Relaxed structures from a DFT study of Ru(C2H4)Cl3 adsorbed on Al/Ru-terminated RuAl(110)

They can include metastable forms and reference structures, such as a clean host or a free molecule. Learned potentials proposed many of the starting structures, and made any amorphous part.

A slab (Al32C2Cl3H4Ru33), relaxed in rev-vdW-DF2 with the first 32 atoms held:
74
Lattice="10.3674 0 0 -3.4558 9.7744 0 0 0 25" pbc="T T F"
Ru 0.864 1.222 6
Al 3.456 1.222 6
Ru 6.048 1.222 6
Al 8.639 1.222 6
Al 0 3.665 6
Ru 2.592 3.665 6
Al 5.184 3.665 6
Ru 7.776 3.665 6
Ru -0.864 6.109 6
Al 1.728 6.109 6
Ru 4.32 6.109 6
Al 6.912 6.109 6
Al -1.728 8.553 6
Ru 0.864 8.553 6
Al 3.456 8.553 6
Ru 6.048 8.553 6
Al 0 0 8.116
Ru 2.592 0 8.116
Al 5.184 0 8.116
Ru 7.776 0 8.116
Ru -0.864 2.444 8.116
Al 1.728 2.444 8.116
Ru 4.32 2.444 8.116
Al 6.912 2.444 8.116
Al -1.728 4.887 8.116
Ru 0.864 4.887 8.116
Al 3.456 4.887 8.116
Ru 6.048 4.887 8.116
Ru -2.592 7.331 8.116
Al 0 7.331 8.116
Ru 2.592 7.331 8.116
Al 5.184 7.331 8.116
Ru 0.857 1.233 10.19
Al 3.469 1.235 10.231
Ru 6.044 1.228 10.243
Al 8.618 1.194 10.234
Al 0.006 3.676 10.206
Ru 2.597 3.669 10.228
Ru 7.79 3.652 10.211
Ru -0.883 6.12 10.198
Al 1.713 6.115 10.233
Ru 4.311 6.112 10.182
Al 6.895 6.074 10.191
Ru 6.056 8.544 10.215
Al -1.722 8.58 10.208
Ru 0.863 8.554 10.212
Al 5.213 3.678 10.27
Al 3.432 8.561 10.26
Al 3.493 4.908 12.243
Ru -2.57 7.282 12.238
Al 5.122 7.319 12.219
Ru 2.565 0.044 12.31
Al 5.161 0.002 12.322
Ru -0.809 2.403 12.279
Al 6.961 2.434 12.327
Al 1.736 2.473 12.332
Al -1.649 4.816 12.293
Al -0.057 7.394 12.272
Al -3.437 9.757 12.304
Ru 4.366 2.463 12.381
Ru 0.852 4.913 12.352
Ru 4.29 9.742 12.389
Ru 6.179 4.999 12.462
Ru 2.486 7.264 12.476
C 1.178 6.447 14.136
H 1.007 5.325 14.301
Ru 4.388 6.071 14.305
Cl 3.727 3.718 14.523
H 0.301 6.988 14.534
Cl 5.146 8.386 14.502
C 2.46 6.94 14.665
Cl 6.571 5.208 14.828
H 2.418 7.963 15.065
H 2.933 6.288 15.513

A slab (Al32C2Cl3H4Ru33), relaxed in rev-vdW-DF2 with the first 32 atoms held:
74
Lattice="10.3674 0 0 -3.4558 9.7744 0 0 0 25" pbc="T T F"
Ru 0.864 1.222 6
Al 3.456 1.222 6
Ru 6.048 1.222 6
Al 8.639 1.222 6
Al 0 3.665 6
Ru 2.592 3.665 6
Al 5.184 3.665 6
Ru 7.776 3.665 6
Ru -0.864 6.109 6
Al 1.728 6.109 6
Ru 4.32 6.109 6
Al 6.912 6.109 6
Al -1.728 8.553 6
Ru 0.864 8.553 6
Al 3.456 8.553 6
Ru 6.048 8.553 6
Al 0 0 8.116
Ru 2.592 0 8.116
Al 5.184 0 8.116
Ru 7.776 0 8.116
Ru -0.864 2.444 8.116
Al 1.728 2.444 8.116
Ru 4.32 2.444 8.116
Al 6.912 2.444 8.116
Al -1.728 4.887 8.116
Ru 0.864 4.887 8.116
Al 3.456 4.887 8.116
Ru 6.048 4.887 8.116
Ru -2.592 7.331 8.116
Al 0 7.331 8.116
Ru 2.592 7.331 8.116
Al 5.184 7.331 8.116
Ru 0.867 1.201 10.185
Al 3.473 1.247 10.241
Ru 6.041 1.224 10.231
Al 8.638 1.245 10.191
Ru 2.554 3.642 10.175
Al -0.019 3.658 10.246
Ru 7.749 3.681 10.229
Ru -0.833 6.093 10.224
Ru 4.364 6.139 10.167
Al 6.936 6.115 10.249
Al -1.74 8.527 10.204
Ru 0.851 8.565 10.245
Ru 6.033 8.57 10.193
Al 5.179 3.652 10.261
Al 1.739 6.136 10.259
Al 3.424 8.531 10.254
Al 3.461 4.904 11.999
Ru 7.8 0.063 12.272
Al 1.674 2.382 12.28
Ru 9.448 2.397 12.306
Al 6.838 2.489 12.325
Al -1.715 4.882 12.323
Al 0.062 7.285 12.322
Ru -2.545 7.358 12.317
Al 5.2 7.389 12.284
Ru -0.878 9.742 12.273
Al -3.448 9.764 12.316
Al 1.749 9.765 12.336
Ru 0.885 4.821 12.446
Ru 4.238 2.453 12.522
Ru 6.046 4.951 12.458
Ru 2.655 7.304 12.589
Ru 3.511 4.92 14.313
C 1.913 7.825 14.61
C 3.171 7.122 14.713
Cl 1.208 4.496 14.785
Cl 5.79 5.29 14.804
Cl 3.944 2.62 14.876
H 1.012 7.293 14.931
H 1.902 8.885 14.891
H 4.064 7.699 14.976
H 3.089 6.255 15.501

A slab (Al32C2Cl3H4Ru33), relaxed in rev-vdW-DF2 with the first 32 atoms held:
74
Lattice="10.3674 0 0 -3.4558 9.7744 0 0 0 25" pbc="T T F"
Ru 0.864 1.222 6
Al 3.456 1.222 6
Ru 6.048 1.222 6
Al 8.639 1.222 6
Al 0 3.665 6
Ru 2.592 3.665 6
Al 5.184 3.665 6
Ru 7.776 3.665 6
Ru -0.864 6.109 6
Al 1.728 6.109 6
Ru 4.32 6.109 6
Al 6.912 6.109 6
Al -1.728 8.553 6
Ru 0.864 8.553 6
Al 3.456 8.553 6
Ru 6.048 8.553 6
Al 0 0 8.116
Ru 2.592 0 8.116
Al 5.184 0 8.116
Ru 7.776 0 8.116
Ru -0.864 2.444 8.116
Al 1.728 2.444 8.116
Ru 4.32 2.444 8.116
Al 6.912 2.444 8.116
Al -1.728 4.887 8.116
Ru 0.864 4.887 8.116
Al 3.456 4.887 8.116
Ru 6.048 4.887 8.116
Ru -2.592 7.331 8.116
Al 0 7.331 8.116
Ru 2.592 7.331 8.116
Al 5.184 7.331 8.116
Ru 0.865 1.205 10.186
Al 3.479 1.208 10.238
Ru 6.044 1.229 10.232
Al 8.64 1.255 10.227
Ru 2.571 3.622 10.163
Al -0.021 3.651 10.246
Ru 7.754 3.687 10.232
Ru -0.837 6.091 10.228
Ru 4.348 6.141 10.172
Al -1.725 8.535 10.191
Ru 0.873 8.537 10.226
Al 3.439 8.547 10.25
Ru 6.043 8.574 10.192
Al 5.195 3.659 10.26
Al 1.734 6.108 10.253
Al 6.919 6.115 10.252
Al 3.449 4.882 12.003
Al 1.732 2.358 12.23
Ru 7.766 0.059 12.285
Al 10.326 0.053 12.317
Al 6.891 2.502 12.338
Al 8.604 4.943 12.309
Al 0.06 7.26 12.316
Ru -2.555 7.407 12.301
Al 5.209 7.41 12.286
Ru -0.889 9.697 12.281
Al 1.716 9.766 12.329
Ru -0.884 2.513 12.391
Ru 4.272 2.437 12.463
Ru 6.003 4.966 12.487
Ru 2.63 7.305 12.494
Ru 0.929 4.776 12.563
C 0.58 3.299 14.209
Ru 3.35 4.955 14.318
H 1.27 2.488 14.493
H -0.479 3.022 14.473
C 1.067 4.605 14.671
Cl 3.866 2.674 14.81
Cl 5.664 5.338 14.836
Cl 2.875 7.199 14.859
H 0.374 5.36 15.061
H 1.899 4.524 15.466

A slab (Al32C2Cl3H4Ru33), relaxed in rev-vdW-DF2 with the first 32 atoms held:
74
Lattice="10.3674 0 0 -3.4558 9.7744 0 0 0 25" pbc="T T F"
Ru 0.864 1.222 6
Al 3.456 1.222 6
Ru 6.048 1.222 6
Al 8.639 1.222 6
Al 0 3.665 6
Ru 2.592 3.665 6
Al 5.184 3.665 6
Ru 7.776 3.665 6
Ru -0.864 6.109 6
Al 1.728 6.109 6
Ru 4.32 6.109 6
Al 6.912 6.109 6
Al -1.728 8.553 6
Ru 0.864 8.553 6
Al 3.456 8.553 6
Ru 6.048 8.553 6
Al 0 0 8.116
Ru 2.592 0 8.116
Al 5.184 0 8.116
Ru 7.776 0 8.116
Ru -0.864 2.444 8.116
Al 1.728 2.444 8.116
Ru 4.32 2.444 8.116
Al 6.912 2.444 8.116
Al -1.728 4.887 8.116
Ru 0.864 4.887 8.116
Al 3.456 4.887 8.116
Ru 6.048 4.887 8.116
Ru -2.592 7.331 8.116
Al 0 7.331 8.116
Ru 2.592 7.331 8.116
Al 5.184 7.331 8.116
Ru 0.865 1.223 10.214
Al 3.458 1.228 10.218
Ru 6.035 1.225 10.204
Al 8.641 1.215 10.208
Al 0.01 3.675 10.212
Ru 2.595 3.66 10.193
Ru 7.776 3.666 10.205
Ru -0.868 6.108 10.2
Ru 4.329 6.12 10.204
Al -1.739 8.547 10.221
Ru 6.049 8.548 10.204
Ru 0.858 8.561 10.205
Al 3.433 8.553 10.216
Al 5.202 3.671 10.263
Al 1.723 6.125 10.263
Al 6.907 6.091 10.261
Al 3.473 4.867 12.183
Ru 2.568 0.033 12.289
Ru 7.737 0.015 12.279
Ru -0.807 2.423 12.289
Al 6.991 2.422 12.273
Al 1.766 2.481 12.347
Al -1.662 4.833 12.282
Al -0.077 7.382 12.269
Al 5.125 7.399 12.285
Al 6.9 9.738 12.335
Al 1.699 9.766 12.329
Ru 4.367 2.448 12.389
Ru 0.874 4.922 12.389
Ru 7.75 7.259 12.368
Ru 2.556 7.331 12.454
Ru 6.065 4.849 12.589
Ru 4.353 6.117 14.312
Cl 1.955 5.972 14.372
Cl 4.987 3.597 14.467
Cl 6.787 6.367 14.47
H 3.118 8.313 15.494
H 4.941 8.522 15.509
C 4.095 7.838 15.613
C 4.223 6.662 16.395
H 3.341 6.216 16.862
H 5.169 6.431 16.893

A slab (Al32C2Cl3H4Ru33), relaxed in rev-vdW-DF2 with the first 32 atoms held:
74
Lattice="10.3674 0 0 -3.4558 9.7744 0 0 0 25" pbc="T T F"
Ru 0.864 1.222 6
Al 3.456 1.222 6
Ru 6.048 1.222 6
Al 8.639 1.222 6
Al 0 3.665 6
Ru 2.592 3.665 6
Al 5.184 3.665 6
Ru 7.776 3.665 6
Ru -0.864 6.109 6
Al 1.728 6.109 6
Ru 4.32 6.109 6
Al 6.912 6.109 6
Al -1.728 8.553 6
Ru 0.864 8.553 6
Al 3.456 8.553 6
Ru 6.048 8.553 6
Al 0 0 8.116
Ru 2.592 0 8.116
Al 5.184 0 8.116
Ru 7.776 0 8.116
Ru -0.864 2.444 8.116
Al 1.728 2.444 8.116
Ru 4.32 2.444 8.116
Al 6.912 2.444 8.116
Al -1.728 4.887 8.116
Ru 0.864 4.887 8.116
Al 3.456 4.887 8.116
Ru 6.048 4.887 8.116
Ru -2.592 7.331 8.116
Al 0 7.331 8.116
Ru 2.592 7.331 8.116
Al 5.184 7.331 8.116
Ru 0.868 1.235 10.19
Al 3.447 1.206 10.226
Ru 6.047 1.217 10.21
Al 0 3.664 10.215
Ru 2.593 3.67 10.205
Al 5.175 3.661 10.168
Ru 7.776 3.657 10.196
Ru -0.862 6.108 10.208
Al 1.736 6.123 10.23
Ru 4.325 6.108 10.214
Ru 6.056 8.531 10.196
Ru 0.869 8.555 10.222
Al 8.624 1.202 10.258
Al 6.924 6.088 10.269
Al -1.701 8.546 10.267
Al 3.461 8.574 10.252
Al 0.037 -0.001 12.16
Al 6.845 2.46 12.246
Al 5.131 0.08 12.304
Al 1.707 2.44 12.328
Ru 4.3 2.53 12.276
Al -1.71 4.849 12.257
Ru 0.864 4.868 12.29
Al 3.41 4.949 12.33
Al 0.032 7.32 12.311
Al 5.229 7.319 12.251
Ru 9.448 2.427 12.363
Ru 6.006 4.875 12.443
Ru 7.77 7.268 12.412
Ru 2.62 7.415 12.364
Ru -0.855 9.767 12.42
Ru 7.763 0.041 12.59
H -2.176 6.726 14.169
Ru 6.267 8.768 14.273
C 6.295 5.618 14.424
Cl 3.892 8.145 14.439
Cl 8.747 1.372 14.48
C 7.079 6.885 14.557
Cl -1.911 9.674 14.671
H 6.835 4.745 14.844
H 5.311 5.692 14.918
H 7.357 7.153 15.61
